First-principles data

According to a photodiode's simulation (drift-diffusion from r²SCAN+rVV10 and HSE06, with an input set by hand), I2 Pd1 Te1 [P-1] (wavelength: 850, thickness: 800, diameter: 10, bias: 2.8, gap: HSE06, bands: hse06, hole mobility: 4.9) (remark: with an input set by hand) has a photodiode f_3dB of 7.80 GHz, a QE at 850 nm of 100 %, a product of 3 dB bandwidth and QE of 7.80 GHz and a photodiode saturation current density of 2857.4 A/cm².